Simulation summary

r²SCAN molecular dynamics run on bare p(2×2) buckled-dimer (100) surface of silicon modified by adding 6.8 chlorine atoms per square nanometer, recoil ejection of Cl from the surface, outermost Cl coordinated to 1 Si of the surface, one run after a 5.109 eV kick straight out along the normal, lateral cell area 1.18 nm², 0 K finished: normal kinetic energy of the Cl atom at 10.13 fs = 4.11 eV, normal kinetic energy of the Cl atom at 22.52 fs = 2.72 eV, normal kinetic energy of the Cl atom at 38.03 fs = 1.59 eV, normal kinetic energy of the Cl atom at 58.63 fs = 0.84 eV, normal kinetic energy of the Cl atom at 82.47 fs = 0.54 eV
r²SCAN molecular dynamics run on initially bare Cu(111), then modified (added Cl: 6.1 per nm²), recoil ejection of Cl from the surface, kick along the outward normal to the Cl atom, which has 3 Cl-Cu bonds to the surface and is outermost, 0.66 nm² cell at 0 K, one trajectory after a recoil of 3.812 eV finished: normal kinetic energy of the Cl atom at 13.27 fs = 3.10 eV, normal kinetic energy of the Cl atom at 24.9 fs = 2.28 eV, normal kinetic energy of the Cl atom at 41.75 fs = 1.45 eV, normal kinetic energy of the Cl atom at 63.04 fs = 0.91 eV, normal kinetic energy of the Cl atom at 84.55 fs = 0.67 eV